DFT results

- 4H-SiC, beryllium incorporated on the silicon sublattice next to the hydrogen interstitial, 4H polytype, charge 0, spin 1/2, on the quasi-cubic site of Si, about C1 symmetry, nucleus: Si with 4 C at 1.87 to 1.90 Å, 1.87 Å from the atom with the most spin: HSE06 hybrid DFT (remark: the isotropic part lacks core polarization) ²⁹Si A-tensor principal component of least magnitude 15.9 MHz, intermediate-magnitude principal value of the ²⁹Si hyperfine tensor 19.5 MHz, silicon-29 hyperfine interaction along the principal axis of strongest coupling 19.7 MHz
- amorphous ternary oxide containing indium and gallium in a mole ratio of 1 to 5, O atom (bonded to 3 Ga; 3.30 Å from the defect) at an O vacancy (charge +2; the missing O was bonded to 1 In and 2 Ga; nearest metals Ga at 2.2 Å, Ga at 2.4 Å, Ga at 2.8 Å, Ga at 2.8 Å and In at 2.9 Å): r2SCAN meta-GGA (remark: not checked against measurements; a learned potential made the glass; without the cell's charged background, about 0.2 eV higher per unit of positive charge; with the core hole its sign may differ) initial-state O 1s core-level binding energy shift relative to the O average in the defect-free film -0.69 eV, initial-state chemical shift of the O 1s XPS binding energy from the same atom's defect-free value 0.06 eV